DFT results

Task: estimate the HSE result for the Ti-Sr pair (Ti_Hf–Sr_Hf) in HfZrO4 in Pc, #7 (ordered alloy, lowest-energy configuration for each charge state) (remark: the pair may not be bound; the supercell may bias an open shell's anisotropy; it may have changed its form; not checked against measurements).
Answer: strain-induced shift in formation energy under +2% in-plane biaxial strain on (001), q = -4, E_F = E_VBM -458 meV